BaMgAg (P-6m2); PET-OMAD-S (machine-learned potential); C44: 11.70 GPa; isotropic Poisson ratio (VRH): 0.335; polycrystalline longitudinal elastic wave velocity v_l: 2.864 km s⁻¹; transverse acoustic velocity v_T in polycrystalline form: 1.427 km s⁻¹; θ_D from the mean sound velocity: 150.8 K
Na5CuSbAs (R3m); PET-MAD-S 1.6 (machine-learned potential); C44: 4.33 GPa; isotropic Poisson ratio (VRH): 0.326
Ba₂SF₂ (P3̄m1); PET-MAD-S 1.6+D3(BJ) (machine-learned potential); C44: 29.49 GPa; isotropic Poisson ratio (VRH): 0.281; polycrystalline longitudinal elastic wave velocity v_l: 4.432 km s⁻¹; transverse acoustic velocity v_T in polycrystalline form: 2.447 km s⁻¹; θ_D from the mean sound velocity: 278.7 K
intermetallic MgPt₂Zn₂Ga₂ (R3̄m); PET-MAD-S 1.6 (machine-learned potential); C44: 18.88 GPa; isotropic Poisson ratio (VRH): 0.353; polycrystalline longitudinal elastic wave velocity v_l: 3.856 km s⁻¹; transverse acoustic velocity v_T in polycrystalline form: 1.837 km s⁻¹; θ_D from the mean sound velocity: 244.6 K
intermetallic TaNbW₂ (Fm3̄m); DFT-PBEsol; C44: 75.17 GPa; Drude plasma energy ħω_p averaged over directions: 8.206 eV; ⟨ρλ⟩ (orientational average): 6.717 10⁻¹⁶ Ω m²; isotropic Poisson ratio (VRH): 0.348; polycrystalline longitudinal elastic wave velocity v_l: 4.819 km s⁻¹; transverse acoustic velocity v_T in polycrystalline form: 2.324 km s⁻¹
MgNiSi (P4/nmm); PET-OMAD-S (machine-learned potential); C44: 34.87 GPa; isotropic Poisson ratio (VRH): 0.323; polycrystalline longitudinal elastic wave velocity v_l: 5.751 km s⁻¹; transverse acoustic velocity v_T in polycrystalline form: 2.942 km s⁻¹; θ_D from the mean sound velocity: 399.0 K
intermetallic Ni₂Co₃ (I4/mmm); DFT (r2SCAN); C44: 128.8 GPa; maximum site-projected spin moment: 2.009 Bohr magnetons
lanthanum palladium manganese germanide (LaPdMnGe₂) (I4̄m2); SevenNet-0 (machine-learned potential); C44: 28.77 GPa; isotropic Poisson ratio (VRH): 0.357; polycrystalline longitudinal elastic wave velocity v_l: 3.848 km s⁻¹; transverse acoustic velocity v_T in polycrystalline form: 1.816 km s⁻¹; θ_D from the mean sound velocity: 226.4 K